Bi on W's site in amorphous W36Si14N50, mean over sites by DFT (r2SCAN) (remark: not checked against measurements; a learned potential made the glass; some hops don't start from their lowest state; sites were chosen for an easy hop of the host's atom) -> Em (hop into adjacent W vacancy) 0.92 eV